First-principles data

Σ13 (431)[-111] symmetric tilt grain boundary in bcc Mo; r2SCAN; shortest molybdenum-molybdenum distance: 2.49 angstrom